formula & case & theory & remark & result \\
\hline
clean Si(100)-p(2×2) with buckled dimers & band of the N-C stretch of CH2 bonded to C and N (mixed with the rock of CH3 bonded to C; the lower in wavenumber of 2 such; 2 modes per cell) at the reacting site after the step Hf(NEtMe)4 → Hf(NEtMe)3* + NEtMe*, A$_{cell}$ = 1.2 nm² & r2SCAN+rVV10 & not checked against measurements; this method's intensities are noisy on Si and Ge, and weak ones by twofold or more; the product may have lower forms & IR intensity per cell with the field normal to the surface 5.6 km/mol \\
hydroxylated α-Al2O3(0001), with 15.3 bridging OH per nm² & band of the O-H stretch of OH bonded to two Al (one mode per cell) at the reacting site after the step O-H* + O-MoF5* → (O)2MoF4* + HF (earlier: MoF6 binds at O-H and loses F as HF), 1.4 nm² cell & DFT (PBEsol) & not checked against measurements; the product may have lower forms; rough, from few k-points & IR band intensity per simulation cell (sum over both field directions parallel to the surface) 11 km/mol \\
SiO$_{2}$(101) (α-cristobalite, 4.9 single silanols/nm²) & band of the rock of CH3 bonded to N (mixed with the C-C stretch of CH bonded to two C and Hf; the 2nd highest in wavenumber of 3 such; 3 modes per cell) at the reacting site after the step O-H* + HfCp(NMe2)3 → O-Hf(C5H5)(NMe2)2* + HNMe2, A$_{cell}$ = 1.6 nm² & DFT (PBEsol) & not checked against measurements; the product may have lower forms; rough, from few k-points & IR band intensity per simulation cell (sum over both field directions parallel to the surface) 170 km/mol \\
amorphous Si3N4 with 4.3 NH2 and 4.3 NH per nm² & band of the antisymmetric N-H stretch of hydrogen-bonded NH2 bonded to Si (one mode per cell), 1.2 nm² cell & rev-vdW-DF2 & not checked against measurements; one small patch, and a learned potential made the glass & IR intensity per cell with the field normal to the surface 0.8 km/mol \\
2×1-reconstructed (100) face of germanium with each row consisting of identically oriented OH–Ge–Ge–H dimers & band of the rock of CH3 bonded to Si (mixed with the antisymmetric Si-C stretch of CH3 bonded to Si; the 2nd highest in wavenumber of 3 such; 2 modes per cell) at the reacting site after the step O-H* + SiMe3(NMe2) → O-SiMe3* + HNMe2, A$_{cell}$ = 1.3 nm² & DFT (PBEsol) & not checked against measurements; the product may have lower forms; rough, from few k-points & IR band intensity per simulation cell (sum over both field directions parallel to the surface) 56 km/mol \\
aminated monoclinic HfO2(001), with 3.8 bridging NH2 and 3.8 bridging OH per nm² & band of the wag of NH2 bonded to two Hf (mixed with the twist of NH2 bonded to two Hf; 4 modes per cell), 1.1 nm² cell & r2SCAN+rVV10 & not checked against measurements & IR intensity per cell with the field normal to the surface 1.5 km/mol \\
bare Cu(111) & band of the up-and-down vibration of H bonded to three Cu (one mode per cell) at the reacting site after the step EtSH → SEt* + H* (EtSH dissociates at a bond to H), 0.9 nm² cell & DFT (PBEsol) & not checked against measurements; the product may have lower forms & IR intensity per cell with the field normal to the surface 0.5 km/mol \\